A free-standing 2D crystal of hafnium disulphide (uniaxial strain of +3% in the sheet plane, transverse to the shortest primitive vector, no Poisson relaxation) was studied in HSE, where its VBM depth below vacuum equals 6.93 eV. Within GGA-PBE, cerium monoxide (R3m) (remark: not the ground state) is found to have a mean atomic volume of 20.8 Å³/atom.